First-principles data

H at the Cu(111)/Ta₂N(0001) coincidence interface (trigonal Ta₂N, Ta-terminated), energetically preferred site, 0.72 nm² of interface per solute atom, 13:9 surface cells matched at 13.9°, mismatch strain of -1.2% and -1.2% taken up by Ta₂N by r²SCAN (remark: an idealized interface, with no sites tried inside the Ta2N) => nearest Cu neighbour distance from the H solute 1.86 Å, nearest Ta neighbour distance from the H solute 1.94 Å, q_Bader of the H solute -0.62 e, V_Voronoi of the H solute 9.1 Å³
interstitial H at the metastable form of the coincidence interface of Al-terminated θ-CuAl2(001) with N-terminated WC-type TaN(0001), energetically preferred site, 1.08 nm² of interface per solute atom, 3:15 surface cells matched at 15°, mismatch strain of 0.1% and -3.7% taken up by TaN by r²SCAN (remark: an idealized interface, with no sites tried inside the TaN; the clean interface may be only metastable; a lower structure may exist) => nearest Cu neighbour distance from the H solute 1.64 Å, nearest Al neighbour distance from the H solute 1.83 Å, q_Bader of the H solute -0.73 e, V_Voronoi of the H solute 12.1 Å³